Mg2Sc3Hf (space group P4/mmm, #123) by r2SCAN+SOC => near-Fermi-level density of states (DOS, window half-width ≈ 0.4 eV) 0.993 states/eV per atom
B2 RhGa, neutral Rh vacancy, periodic cell with 32 atoms by DFT (r2SCAN) => average nearest-neighbor outward relaxation at the defect site -0.105 Å, greatest distance moved by any host atom 0.105 Å
Sc4AsP2S (space group Cmmm) by hybrid DFT (HSE06) => calculated bandgap energy 0.00 eV
W2Rh9Zn (space group P4/mmm, #123), Pd atom occupying a Rh lattice site (site 4 of 4), x_Pd = 5.56% by hybrid DFT (HSE06) => near-Fermi-level density of states (DOS, window half-width ≈ 0.4 eV) 0.485 states/eV per atom
monoclinic Nb6C5 (space group C2/m, #12), Hf atom occupying a Nb lattice site (site 1 of 2), 1/18 substitution by hybrid DFT (HSE06) => substitutional energy -0.67 eV
CaScPt2Al (space group I-4m2) by DFT (r2SCAN) => unit-cell edge length a 4.188 Å, lattice parameter c 11.64 Å
(100) BaMg2PtAu surface (space group I4mm, #107), thickness t = 8.7 Å by PET-MAD-S 1.6 (machine-learned potential) => surface energy γ 0.89 J m⁻²
La2Si2O7 (space group C2/m, #12) by DFT (PBEsol) (remark: doubtful) => mh* (harmonic average over directions) 1.272 m₀
Mg3HfPd4 (space group I4/mmm) by DFT (r2SCAN) => unit-cell edge length a 4.546 Å, lattice parameter c 12.68 Å
HfV3Ga2N2 (space group P3m1), neutral V-on-Hf antisite, 32-atom cell, from the pure elements by LAK (remark: doubtful: it includes the strain energy of another functional's geometry) => defect formation enthalpy ΔHf 0.08 eV
(110) Ti8Ir2Ga surface (space group C2/m, #12), thickness t = 8.2 Å by EV93 => near-Fermi-level density of states (DOS, window half-width ≈ 0.2 eV) 1.109 states/eV per atom
NiGaSi2O6 (space group R3, #146) by DFT (PBEsol) => E_form -2.02 eV/atom
(100) CuGe2As3 surface (space group Imm2, #44), thickness t = 7.9 Å by TM => near-Fermi-level density of states (DOS, window half-width ≈ 0.2 eV) 0.240 states/eV per atom
(001) IrAsTe surface (space group P213, #198), thickness t = 9.2 Å by BLYP => valence band maximum below the vacuum level 4.41 eV
Ti3InN2 (space group P63/mmc), neutral In vacancy, 48-atom cell, from the pure elements by DFT (PBEsol) => defect formation enthalpy ΔHf 2.11 eV
Mg2Rh5NiB2 (space group P4/mbm, #127) by TASK => near-Fermi-level density of states (DOS, window half-width ≈ 0.4 eV) 0.528 states/eV per atom, spin polarization near the Fermi level -39.50 %, largest atomic spin magnetic moment 1.016 Bohr magnetons
(110) LaSc2Ni surface (space group P4/mmm, #123), thickness t = 4.6 Å by hybrid DFT (HSE06) => work function 3.05 eV
Ba2SrPd4Bi3 (space group C222, #21), Sn atom occupying a Bi lattice site (5-fold site), 1/9 substitution by hybrid DFT (HSE06) => near-Fermi-level density of states (DOS, window half-width ≈ 0.4 eV) 0.362 states/eV per atom
Sc7CBr12 (space group R3, #146) by MS1 => near-Fermi-level density of states (DOS, window half-width ≈ 0.4 eV) 0.376 states/eV per atom
NbVCr4 (space group F-43m, #216) by DFT (PBEsol) => volume 12.8 Å3/atom
KTlAu2Te2 (space group P-3m1, #164) by DFT (r2SCAN) => near-Fermi-level density of states (DOS, window half-width ≈ 0.2 eV) 0.038 states/eV per atom
MgCu2SiSSe3 (space group Cm, #8), Te atom occupying a S lattice site, 1/4 substitution by r2SCANh => calculated maximum gap around the Fermi energy 1.871 eV, calculated energy gap between occupied and unoccupied states 1.871 eV
TaNb3Ni4Si4 (space group Pm, #6) by DFT (PBEsol) => compression modulus 227 GPa
spinel Mg2VO4, Cl atom occupying an O lattice site, 1/16 substitution by DFT (PBEsol) => substitutional energy 3.21 eV
Ba4Ti3O10 (space group Fmm2, #42), Hf atom occupying a Ti lattice site (site 1 of 2), 1/6 substitution by r2SCAN+D3(BJ)-ATM => calculated maximum gap around the Fermi energy 2.754 eV, calculated energy gap between occupied and unoccupied states 2.754 eV
ZrTiO4 (space group I41md, #109), neutral Zr vacancy, periodic cell with 36 atoms by DFT (r2SCAN) => average nearest-neighbor outward relaxation at the defect site 0.133 Å, greatest distance moved by any host atom 0.196 Å
Sr2PbGe2 (space group Cmmm, #65), neutral Pb vacancy, periodic cell with 30 atoms by DFT (r2SCAN) => greatest distance moved by any host atom 0.116 Å
Tl2LiAgBr2Cl2 (space group Pmm2) by B3PW91 => calculated bandgap energy 3.37 eV
Ni3Ag3Sn2 (space group Pmm2, #25), neutral Ni vacancy (site 1 of 2), 32-atom simulation cell, with respect to the elemental phases by DFT (r2SCAN) => defect formation enthalpy ΔHf 0.20 eV
NiB (space group C2/c) by hybrid DFT (HSE06) => near-Fermi-level density of states (DOS, window half-width ≈ 0.4 eV) 0.357 states/eV per atom
(100) TaRuRhGe surface (space group I-4m2, #119), thickness t = 4.0 Å by DFT (r2SCAN) => surface energy γ 2.31 J m⁻²
In3SbTe6 (space group P21/m), I substituting for Te (site 1 of 6), 1 in 24 by r2SCAN+D3(BJ) => substitutional energy 0.04 eV